[PBEsol+SOC] iron digermanide (FeGe2) (P42/mnm, tetragonal) (remark: doubtful: it includes the strain energy of another functional's geometry): total-energy difference E − E_I4/mcm = 39.16 meV atom⁻¹
[DFT (PBEsol)] TiNb (Pmmn, orthorhombic): near-Fermi-level density of states (DOS, window half-width ≈ 0.2 eV) = 1.710 states/eV per atom, modulus of rigidity (Hill average) = 15.21 GPa, E_VRH = 44.03 GPa, polycrystalline Poisson's ratio ν (Hill average) = 0.448, longitudinal wave speed cL in a polycrystal = 4.826 km/s, shear sound speed (polycrystalline) = 1.486 km/s; vs experiment: Ti0.5Nb0.5 (alloy, β, Im-3m): Young's modulus = 85 GPa (polycrystal, annealed 800 °C, water quenched)
[r2SCAN meta-GGA] MnRuZn4 (Immm) (remark: not the ground state): near-Fermi-level density of states (DOS, window half-width ≈ 0.2 eV) = 0.344 states/eV per atom, spin polarization near EF = -10.89 %, modulus of rigidity (Hill average) = 72.63 GPa, E_VRH = 184.8 GPa, maximum local spin moment = 4.024 μB, polycrystalline Poisson's ratio ν (Hill average) = 0.272
[HSE06 hybrid DFT] CsHg2AlTe4 (I222) (remark: doubtful): hole conductivity effective mass (directional harmonic mean) = 1.090 mₑ
[EAM (force field)] CoCu4Al2 (R-3m) (remark: doubtful: it relaxed to a cell whose proportions differ from the given one's by over 8%): elastic constant C44 = 25.01 GPa, polycrystalline Poisson's ratio ν (Hill average) = 0.364, longitudinal wave speed cL in a polycrystal = 4.328 km/s, shear sound speed (polycrystalline) = 2.003 km/s, Debye temperature from elastic wave velocities = 285.0 K
[DFT (PBEsol)] Zr3Pd2NiAl3 (P-62m, hexagonal), uniaxial strain ε = -0.5% along [11-20]: atomic volume = 16.7 Å³/atom
[PBEsol+D3(BJ)] MgCdHgSe3 (C2221, orthorhombic) (remark: doubtful: this method may have relaxed the cell to another structure than the given one): hole conductivity effective mass (directional harmonic mean) = 0.444 mₑ
[HSE06 hybrid DFT] Ca2PdAu3Cd2 (P3m1, trigonal): near-Fermi-level density of states (DOS, window half-width ≈ 0.2 eV) = 0.389 states/eV per atom
[PET-MAD-S 1.6 (machine-learned potential)] In3AuAl2Sb6 (Pmm2, orthorhombic): formation energy = -0.14 eV atom⁻¹
[r2SCAN meta-GGA] CdLa2MnO6 (R-3, rhombohedral): atomic volume = 12.9 Å³/atom
[r2SCAN+D3(BJ)] HfSn3S6Te2 (P3m1, trigonal): formation energy = -0.70 eV atom⁻¹
[EV93] BiInSb2Te6 (Imm2, orthorhombic), shear strain of +1.2% between the [001] and [010] directions: near-Fermi-level density of states (DOS, window half-width ≈ 0.2 eV) = 0.459 states/eV per atom